Computed values

Compound & Space group & System & Functional & Result \\
\hline
TaWS$_{4}$ & P-3m1 & -2.4% biaxial strain in the (0001) plane & PBE+D3(BJ) & lattice constant a 3.150 Å; lattice constant c 24.23 Å; density 7.863 g/cm³; mean distance to the nearest neighbour 2.420 Å; shortest distance from S to its first shell of neighbours 2.406 Å; longest distance from S to its first shell of neighbours 2.435 Å \\
HfNiAl$_{2}$ & I4/mmm & at 4.5 GPa & LDA (VWN) & density of states within about 0.2 eV of the Fermi level 0.629 states/eV per atom \\
TiCrN$_{2}$ & Fd-3m & - & DFT (PBEsol) & net moment 0.5 μB per atom \\
TiMoSi2 & Pmn21 & - & DFT (PBEsol) & longest distance from Ti to its first shell of neighbours 2.661 Å \\